Simulation summary

Crystal & Space group & Case & Method & Result \\
\hline
Ag$_3$Cu$_2$NiSn$_2$ intermetallic & R3m, rhombohedral & 12 GPa & LAK & D(E) averaged from about 0.2 eV below to about 0.2 eV above E$_F$ 0.314 states/eV per atom \\
KLiNb$_2$O$_6$ (potassium lithium niobium oxide) & R32, rhombohedral & 6 GPa & GGA-PBE & atomic volume 11.8 Å^3/atom \\